Computed values

compound; space group; system; method; work function [eV]
Sc8C3N; R-3m; (0001) surface; r²SCAN; 4.29